| crystal | symmetry | system | theory | remark | result |
|---|---|---|---|---|---|
| LiNbO3-type MgTiO3 | R3c | V substituting for Ti, 1 in 8 | B3PW91 | - | calculated energy gap between occupied and unoccupied states 2.699 eV; total spin moment ms of the cell 1 Bohr magnetons; highest spin moment of any atom 0.936 Bohr magnetons |
| monoclinic MgY3Cu8 | Cm | Pd_Cu center (site 3 of 4), on 1 of 24 sublattice sites | PBEsol | - | density of states N(E) averaged over approximately EF ± 0.4 eV 0.592 states/eV per atom |
| Co4Cu | - | (110) film, about 12 Å thick ({210} on the underlying cubic axes), with Ru for the outermost Co | PBEsol | - | electron work function 4.45 eV |
| monoclinic ordered Ta0.25Nb0.75Al3 | P2/m | neutral V_Al center (site 2 of 6), supercell size: 32 atoms, reference: pure elements | BEEF-vdW | doubtful: it includes the strain energy of another functional's geometry | energy of formation 2.79 eV |
| cubic K3WS4 | I-43m | neutral V_W center, 32 atoms/cell | optB88-vdW | doubtful: the average over energy may be far from the value at the Fermi level itself, and can even change the other way | density of states N(E) averaged over approximately EF ± 0.4 eV 0.414 states/eV per atom |
| orthorhombic ordered Sr2Al1.5Ga1.5 | Amm2 | - | PBEsol | - | volume per atom 28.2 Å³/atom |
| tetragonal CaZn4Al2 | I4/mmm | (101) surface plane, d_slab = 12.3 Å | vdW-DF3-opt2 | doubtful: it includes the strain energy of another functional's geometry | γ_surf 0.92 J/m^2 |
| tetragonal MnFe4Pt4Ni | P4mm | Ru_Fe center (site 2 of 4), x_Ru = 25% | r²SCAN+rVV10 | not the ground state | density of states N(E) averaged over approximately EF ± 0.4 eV 0.732 states/eV per atom; spin polarization around the Fermi energy -22.47 %; total spin moment ms of the cell 15.99 Bohr magnetons; highest spin moment of any atom 3.829 Bohr magnetons |
| hexagonal Zr6GaBi2 | P-62m | (10-10) surface plane, d_slab = 13.3 Å | r2SCAN | - | γ_surf 1.44 J/m^2 |
| orthorhombic CaCuAl | Pnma | (100) surface plane, d_slab = 3.5 Å | GAM | doubtful: it includes the strain energy of another functional's geometry | γ_surf 1.13 J/m^2 |
| tetragonal ScTaAu8 | P4/m | - | r2SCAN | - | density ρ 17.14 g/cm^3; nearest-neighbor distance averaged over all atoms 2.849 Å; cell parameter a 6.551 Å; cell length c 4.069 Å; average distance between Ta and its 12 nearest neighbours 2.882 Å; average distance between Sc and its 12 nearest neighbours 2.912 Å |
| Sn3ZnO4 | Amm2 | sheet, 3 layers | HISS | - | calculated minimum direct band gap 2.257 eV; hole effective mass (harmonic mean over directions) 1.303 m0 |
| CaZn2Ga3 | P6/mmm | In substituting for Zn, 1 in 12 | PBEsol | - | ΔE_sub 0.70 eV |
| Li4SSe | P4/mmm | (101) surface, 6.7 Å film | vdW-DF2 | - | calculated band-gap energy 2.88 eV |
| OsTlOCl4 | C2/m | sheet, 2 layers | rVV10 | - | density of states N(E) averaged over approximately EF ± 0.2 eV 0.574 states/eV per atom |
| tetragonal GdCoSi3 | I4mm | - | r2SCAN | - | calculated band-gap energy 0.00 eV |